DFT results

| Formula | Space group | Case | Method | Remark | Result |
|---|---|---|---|---|---|
| alpha-gallium nitride | - | Ge atom occupying a N lattice site, charge +2, spin 3/2, about C3v symmetry, nucleus: N with 4 Ga at 1.90 to 1.97 Å, 3.25 Å from the atom with the most spin, mean of 6 alike | PBEsol on HSE06 geometries | - | isotropic hyperfine parameter A<sub>iso</sub> of ¹⁴N 2.86 MHz; nitrogen-14 anisotropic hyperfine parameter (A∥ − a)/2 1.48 MHz; ¹⁴N NQCC 0.42 MHz; spin-up minus spin-down electron count in the atom's Voronoi cell 0.086 electrons |
| wurtzite aluminum nitride | P6<sub>3</sub>mc | N self-interstitial, charge +1, spin 1, about Cs symmetry, nucleus: N with 1 N at 1.27 Å and 2 Al at 1.90 to 1.92 Å, part of the defect and with the most spin, mean of 2 alike | r²SCAN on HSE06 geometries | in a test radical the isotropic part was over 25% off the all-electron value | isotropic hyperfine parameter A<sub>iso</sub> of ¹⁴N 21.0 MHz; nitrogen-14 anisotropic hyperfine parameter (A∥ − a)/2 12.7 MHz |
| β-silicon nitride | - | Ge–O defect pair (Ge<sub>Si</sub>–O<sub>N</sub>), charge 0, spin 1/2, on the N site with 3 Si at a mean 1.73 Å, about Cs symmetry, nucleus: N with 2 Si at 1.72 Å and 1 Ge at 1.86 Å, 1.86 Å from the atom with the most spin, mean of 2 alike | HSE06 | this charge is never the stable one | isotropic hyperfine parameter A<sub>iso</sub> of ¹⁴N 13.7 MHz; nitrogen-14 anisotropic hyperfine parameter (A∥ − a)/2 4.35 MHz; ¹⁴N NQCC -2.46 MHz; asymmetry parameter η 0.58; spin-up minus spin-down electron count in the atom's Voronoi cell 0.080 electrons; net s-electron spin within the atom's projector augmented-wave sphere 0.005 electrons |
| boron nitride | F-43m | O atom occupying a N lattice site, charge 0, spin 1/2, about Td symmetry, nucleus: N with 4 B at 1.56 to 1.57 Å, 2.98 Å from the atom with the most spin, mean of 6 alike | PBEsol on HSE06 geometries | this charge is never the stable one; may not be the lowest state of this charge; not fully relaxed; the cell is far too small for this state | isotropic hyperfine parameter A<sub>iso</sub> of ¹⁴N 14.3 MHz; nitrogen-14 anisotropic hyperfine parameter (A∥ − a)/2 -0.02 MHz; ¹⁴N NQCC -0.03 MHz; spin-up minus spin-down electron count in the atom's Voronoi cell 0.004 electrons |
| Si2N2O | Cmc21 | vacancy of N next to a vacancy of Si, charge +1, spin 1, about C1 symmetry, nucleus: N with 2 Si at 1.72 Å, with the most spin | PBEsol on HSE06 geometries | - | isotropic hyperfine parameter A<sub>iso</sub> of ¹⁴N 9.31 MHz; nitrogen-14 anisotropic hyperfine parameter (A∥ − a)/2 17.2 MHz; ¹⁴N NQCC 4.64 MHz; spin-up minus spin-down electron count in the atom's Voronoi cell 0.758 electrons |
| cubic Y2O3 | Ia-3 | N on O's site, charge +3, spin 1, about C1 symmetry, nucleus: N with 1 O at 1.26 Å and 3 Y at 2.45 to 2.72 Å, part of the defect and with the most spin | DD-PBE0 on HSE06 geometries | this charge is never the stable one | isotropic hyperfine parameter A<sub>iso</sub> of ¹⁴N 21.2 MHz; nitrogen-14 anisotropic hyperfine parameter (A∥ − a)/2 -18.4 MHz; ¹⁴N NQCC 1.96 MHz; spin-up minus spin-down electron count in the atom's Voronoi cell 1.312 electrons |
| monoclinic hafnium oxide | - | N–H defect pair (N<sub>O</sub>–H<sub>i</sub>), charge +1, spin 1/2, on the O site with 3 Hf at a mean 2.08 Å, about C1 symmetry, nucleus: N with 1 H at 1.03 Å and 3 Hf at 2.17 to 2.50 Å, part of the defect and with the most spin | HSE06 | this charge is never the stable one | isotropic hyperfine parameter A<sub>iso</sub> of ¹⁴N 24.0 MHz; nitrogen-14 anisotropic hyperfine parameter (A∥ − a)/2 36.6 MHz; spin-up minus spin-down electron count in the atom's Voronoi cell 0.717 electrons; net s-electron spin within the atom's projector augmented-wave sphere 0.018 electrons; local p-channel spin population (PAW-sphere projection) 0.500 electrons |
| carbon | Fd-3m | NV center (N<sub>C</sub>–Vac<sub>C</sub>), charge -2, spin 1/2, about Cs symmetry, nucleus: N with 3 C at 1.46 Å, part of the defect, 2.73 Å from the atom with the most spin | DD-PBE0 on HSE06 geometries | - | isotropic hyperfine parameter A<sub>iso</sub> of ¹⁴N -2.30 MHz; nitrogen-14 anisotropic hyperfine parameter (A∥ − a)/2 -0.17 MHz; ¹⁴N NQCC -7.38 MHz; spin-up minus spin-down electron count in the atom's Voronoi cell 0.005 electrons |
| InGaZnO4 | P2/m | N on O's site next to a vacancy of Zn, Ga and Zn ordered in rows, charge -2, spin 1/2, on the O site with 2 Ga and 2 Zn at a mean 2.03 Å, about Cs symmetry, nucleus: N with 2 Ga at 1.90 Å and 1 Zn at 1.95 Å, part of the defect and with the most spin | r²SCAN on HSE06 geometries | in a test radical the isotropic part was over 25% off the all-electron value | isotropic hyperfine parameter A<sub>iso</sub> of ¹⁴N 65.0 MHz; nitrogen-14 anisotropic hyperfine parameter (A∥ − a)/2 41.5 MHz |
| anatase TiO2 | I41/amd | N on O's site, charge +2, spin 1/2, about Cs symmetry, nucleus: N with 1 O at 1.37 Å and 3 Ti at 1.97 to 2.69 Å, part of the defect and with the most spin | PBEsol on HSE06 geometries | this charge is never the stable one | isotropic hyperfine parameter A<sub>iso</sub> of ¹⁴N 16.2 MHz; nitrogen-14 anisotropic hyperfine parameter (A∥ − a)/2 33.1 MHz; spin-up minus spin-down electron count in the atom's Voronoi cell 0.642 electrons |
| wurtzite ZnO | P63mc | N on O's site, charge +2, spin 1/2, about Cs symmetry, nucleus: N with 1 O at 1.36 Å and 3 Zn at 1.93 to 2.13 Å, part of the defect and with the most spin | r²SCAN on HSE06 geometries | this charge is never the stable one; in a test radical the isotropic part was over 25% off the all-electron value | isotropic hyperfine parameter A<sub>iso</sub> of ¹⁴N 36.2 MHz; nitrogen-14 anisotropic hyperfine parameter (A∥ − a)/2 26.8 MHz |